Simulation summary

formula & system & method & remark & ¹¹⁵In quadrupolar coupling constant C_Q [MHz] \\
\hline
InGaZnO$_4$ (amorphous) & In atom (bonded to 6 O at 2.07 to 2.28 Å), no defects, quench #2 & HSE06 on r2SCAN geometries & such values missed their lab check, which had only other elements; a learned potential made the glass & -160 \\